* Pd2La2Si (Immm): PET-OMAD-S (machine-learned potential) formation energy -0.9 eV per atom
* Al4P3As (P-4m2), -0.8% [100] uniaxial strain: DFT-r2SCAN lowest optical-branch frequency at the BZ center (negative for an imaginary mode) 102.5 cm-1, direction-averaged lattice contribution to the thermal conductivity at 300 K 54.82 W m-1 K-1, in-plane (⊥ c) lattice thermal conductivity at 300 K 62.30 W m-1 K-1, c-axis lattice thermal conductivity at 300 K 39.87 W m-1 K-1, average κ_L at 300 K (isotopically pure) 54.82 W m-1 K-1
* CsRbLi4Bi2 (Pmm2): DFT (LDA) conduction-band effective mass 0.11 mₑ
* NaLaRuH6 (F-43m): DFT (LDA) (remark: doubtful: it includes the strain energy of another functional's geometry) formation energy -0.6 eV per atom